Calculations on CdYCu (P-62m) with PET-MAD-S 1.6 (machine-learned potential) yield a bulk modulus of 68 GPa.